1. Fm-3m Yb(100) on Cmcm LaRh(001): r²SCAN+rVV10 ideal work of separation (W_sep) 2.05 J m-2, shortest nearest-neighbor distance across the interface 2.77 Å, junction contact potential -0.506 eV
2. Ru(0001) on YTaO4(−111) (M′-fergusonite structure): r²SCAN+rVV10 (remark: this method failed a lab check: a work of adhesion's change between two substrates) separation work 1.25 J m-2, effective work of adhesion min(W_sep, 2γ_metal) 1.25 J m-2, Young contact angle θ_Y 128 degrees